Computed values

ordered Sn$_{0.2}$Ge$_{0.8}$ in Cm, neutral v$_{\mathrm{Ge}}$ (site 8 of 8), 30-atom cell, Ge-rich growth conditions
functional: MACE-MPA-0 (machine-learned potential)
formation energy: 1.02 eV

Y$_{5}$Ni$_{2}$As in Fmmm, neutral As$_{\mathrm{i}}$, pure-element reservoirs, 32-atom supercell
functional: r²SCAN+rVV10
remark: doubtful: it includes the strain energy of another functional's geometry
formation energy: -2.08 eV

Y$_{5}$ScSb$_{6}$ in C2/m, neutral Sb$_{\mathrm{i}}$, pure-element reservoirs, 36-atom supercell
functional: r²SCAN
formation energy: 3.65 eV

ordered YHf$_{0.5}$Zr$_{0.5}$N$_{2}$ in P2/m, neutral Zr$_{\mathrm{Hf}}$, pure-element reservoirs, 32-atom supercell
functional: r²SCAN
formation energy: -0.01 eV

ScAgZrS$_{4}$ in Imma, neutral v$_{\mathrm{S}}$ (next to 1 Ag, 1 Sc and 2 Zr), pure-element reservoirs, 28-atom supercell
functional: PBEsol
formation energy: 3.34 eV

ScSb3Se6 in P1, neutral Se vacancy (site 2 of 6), 30-atom cell, from the pure elements
functional: r²SCAN+D3(BJ)
remark: doubtful: it includes the strain energy of another functional's geometry
formation energy: 2.12 eV

USAs in P4/nmm, neutral As$_{\mathrm{i}}$, pure-element reservoirs, 24-atom supercell
functional: PET-OMat-S (machine-learned potential)
formation energy: 3.25 eV

Mg$_{2}$La$_{3}$Ga$_{9}$ in C2/m, neutral Mg$_{\mathrm{Ga}}$ (3-fold site), pure-element reservoirs, 28-atom supercell
functional: PET-MAD-S 1.6 (machine-learned potential)
formation energy: 0.45 eV

HfRhPtZn in I$\bar{4}$m2, neutral v$_{\mathrm{Zn}}$, pure-element reservoirs, 32-atom supercell
functional: PBEsol
formation energy: 1.99 eV

Li$_{4}$CuCl$_{5}$ in R3m, neutral v$_{\mathrm{Li}}$ (site 1 of 4), pure-element reservoirs, 40-atom supercell
functional: HSE06
remark: doubtful: it includes the strain energy of another functional's geometry
formation energy: 4.65 eV

SrMg$_{8}$Zn$_{4}$ in C2/m, neutral Zn$_{\mathrm{Mg}}$ (12-fold site), pure-element reservoirs, 26-atom supercell
functional: optB88-vdW
remark: doubtful: it includes the strain energy of another functional's geometry
formation energy: -0.17 eV

Sc$_{2}$SnAs in R$\bar{3}$m, neutral Sc$_{\mathrm{As}}$, pure-element reservoirs, 28-atom supercell
functional: r²SCAN+SOC
formation energy: 6.17 eV

calcium iodide (CaI$_{2}$) in R$\bar{3}$m, neutral v$_{\mathrm{I}}$, 36-atom cell, I-rich growth conditions
functional: r²SCAN+rVV10
formation energy: 4.13 eV

CsKCdSn in Amm2, neutral Cd$_{\mathrm{Sn}}$ (site 2 of 2), pure-element reservoirs, 32-atom supercell
functional: r²SCAN+D3(BJ)-ATM
formation energy: 1.47 eV

HfNbPtS6 in P3m1, neutral Pt interstitial, 36-atom cell, from the pure elements
functional: r²SCAN+D3(BJ)
formation energy: 0.70 eV

Mo$_{2}$RhPt in Pmm2, neutral Pt$_{\mathrm{Rh}}$, pure-element reservoirs, 32-atom supercell
functional: PBEsol
formation energy: -0.33 eV

TaNb$_{5}$As$_{2}$P$_{4}$ in P1, neutral v$_{\mathrm{As}}$ (site 1 of 2), pure-element reservoirs, 48-atom supercell
functional: rev-vdW-DF2
remark: doubtful: it includes the strain energy of another functional's geometry
formation energy: 3.80 eV

Sr$_{2}$MgS$_{3}$ in P$\bar{3}$m1, neutral v$_{\mathrm{S}}$ (next to 3 Mg and 3 Sr), pure-element reservoirs, 24-atom supercell
functional: HSE06
remark: doubtful: it includes the strain energy of another functional's geometry
formation energy: 4.73 eV

ordered Hf$_{0.25}$Zr$_{0.75}$Sb$_{0.5}$As$_{0.5}$ in P3m1, neutral O$_{\mathrm{i}}$, pure-element reservoirs, 32-atom supercell
functional: rMS-RPBEl
remark: doubtful: it includes the strain energy of another functional's geometry
formation energy: -1.55 eV

HfTaSe$_{3}$Te in P3m1, neutral v$_{\mathrm{Se}}$ (site 1 of 3), pure-element reservoirs, 24-atom supercell
functional: PET-MAD-S 1.6 (machine-learned potential)
remark: doubtful: it includes the strain energy of another functional's geometry
formation energy: 3.94 eV

SrAg2GaGe in I4mm, neutral Ge interstitial, 25-atom cell, from the pure elements
functional: HSE06
remark: doubtful: it includes the strain energy of another functional's geometry
formation energy: 1.71 eV

ordered In$_{0.6}$Ga$_{0.4}$Te in C2/m, neutral In$_{\mathrm{Te}}$ (site 1 of 3), pure-element reservoirs, 30-atom supercell
functional: WC
remark: doubtful: it includes the strain energy of another functional's geometry
formation energy: 0.65 eV

Sc$_{2}$NiAg in P4/mmm, neutral Ag$_{\mathrm{Sc}}$, pure-element reservoirs, 32-atom supercell
functional: r²SCAN
formation energy: 0.60 eV

Hf3S2Se2Te2 in C2, neutral Hf vacancy (site 1 of 3), 27-atom cell, from the pure elements
functional: MACE-MPA-0+D3(BJ) (machine-learned potential)
remark: doubtful: the cell, or its vacuum, may be too small for this result
formation energy: 5.28 eV